DFT results

Within a mean-field microkinetic model on rev-vdW-DF2 (worse than guessing on published processes), thermal ALD of Ru on Ru(0001) from Ru(CH2CHCH2)2(cod), then O3, then H2 (doses: 10 Pa for 2 s then 100 Pa for 10 s then 100 Pa for 10 s, with 5 s purges, cod: 1,5-cyclooctadiene) (remark: this model missed its lab check; the model has no sink for the precursor's carbon, so any that stays limits growth; rests on which adsorbates are assumed to crowd each other; the precursor may go on decomposing, so the real window may end far lower; the film may be impure) is found to have a lowest temperature of the ALD window (scanned from 50 to 400 °C) of 200 °C.